{"compound": "In4PAsSb2", "space_group": "I-4, no. 82", "system": "Se incorporated on the Sb sublattice (Se_Sb) (site 1 of 2), sublattice concentration 1/8", "method": "PBE", "calculated gap between filled and empty levels [eV]": 0.000}
{"compound": "ScInAl2N4", "space_group": "P3m1, no. 156", "system": "neutral Al vacancy defect (Vac_Al) (site 2 of 2), 32 atoms/cell", "method": "PBE", "calculated gap between filled and empty levels [eV]": 0.052}
{"compound": "Hg3S2Te", "space_group": "P3m1, no. 156", "system": "neutral S-on-Te antisite (S_Te), 24 atoms/cell", "method": "PBEsol", "calculated gap between filled and empty levels [eV]": 0.000}
{"compound": "RuNiSi2", "space_group": "P21, no. 4", "system": "neutral Ru vacancy defect (Vac_Ru), 32 atoms/cell", "method": "PBEsol", "calculated gap between filled and empty levels [eV]": 0.000}
{"compound": "InGaN2", "space_group": "I-42d, no. 122", "system": "Cd incorporated on the Ga sublattice (Cd_Ga), sublattice concentration 1/8", "method": "HSE06", "calculated gap between filled and empty levels [eV]": 0.000, "largest spin moment on one atom [μB]": 0.182}
{"compound": "CuPt-ordered InGaSb2", "space_group": "R3m, no. 160", "method": "mBJ", "calculated gap between filled and empty levels [eV]": 0.111}
{"compound": "MgCd3Zn2O6", "space_group": "P3m1, no. 156", "system": "neutral O vacancy defect (Vac_O) (site 3 of 6), 36 atoms/cell", "method": "PBE", "calculated gap between filled and empty levels [eV]": 0.000}
{"compound": "hexagonal LiZnSb", "space_group": "P63mc", "system": "S substituting for Sb, 25% S", "method": "revPBE", "calculated gap between filled and empty levels [eV]": 0.000}
{"compound": "Cd2Hg3ZnTe6", "space_group": "P3m1, no. 156", "system": "neutral Cd-on-Hg antisite (Cd_Hg) (site 2 of 3), 36 atoms/cell", "method": "r2SCAN", "calculated gap between filled and empty levels [eV]": 0.206}
{"compound": "CdHgSTe", "space_group": "Pmm2, no. 25", "system": "Au incorporated on the Cd sublattice (Au_Cd), +2% equibiaxial strain parallel to (001), a {001} plane of the underlying tetragonal lattice, Au doping level 25%", "method": "PBEsol", "calculated gap between filled and empty levels [eV]": 0.000}
{"compound": "B1 CdO", "system": "neutral H at an interstitial site (H_i), 32 atoms/cell", "method": "LDA", "calculated gap between filled and empty levels [eV]": 0.000}
{"compound": "In4TeSeS2", "space_group": "P3m1, no. 156", "method": "vdW-DF-C09", "calculated gap between filled and empty levels [eV]": 0.131}